Calculated properties

When the (010) surface of Sr5Ca (Pmmn) (6.2 Å film) is calculated with HSE06, the calculated band gap is 0.00 eV.

We ran HISS+SOC on an Al4CoIr2(0001) slab (R-3m, rhombohedral) (13.3 Å slab) and found that its calculated band gap is 0.00 eV.

When the (010) surface of SrTaF7 (P21/m) (3.6 Å film) is calculated with MS-PBEl, the calculated band gap is 6.25 eV.

When BiYC3N6 (R3c, rhombohedral) is calculated with LDA, the calculated band gap is 2.90 eV.